With r2SCAN, we obtain for Zn grain boundary diffusion along the Σ9 (221)[1-10] symmetric tilt boundary in fcc Rh (remark: this method missed its lab check) an E$_{m}$(Zn_Rh–V_Rh) along [1-10] of 1.04 eV, an E$_{m}$(Zn_Rh–V_Rh) along [11-4] of 1.15 eV, an energy barrier for Zn interstitial or interstitialcy migration along [1-10] of 0.81 eV and an energy barrier for Zn interstitial or interstitialcy migration along [11-4] of 1.86 eV.
With RPBE, we obtain for Zn diffusion along the coincident-site Rh(111)/SiO$_{2}$(0001) heterointerface (O-terminated α-quartz SiO$_{2}$) (coincidence-site match of 13:4 surface cells, θ = 13.9°, SiO$_{2}$ strain -1.5%, -1.5%) (remark: the same calculation in r2SCAN missed its lab check; an idealized interface) an E$_{m}$(Zn_Rh–V_Rh) along [-101] of 2.10 eV, an E$_{m}$(Zn_Rh–V_Rh) along [1-21] of 2.10 eV, an energy barrier for Zn interstitial or interstitialcy migration along [-101] of 1.17 eV and an energy barrier for Zn interstitial or interstitialcy migration along [1-21] of 1.17 eV.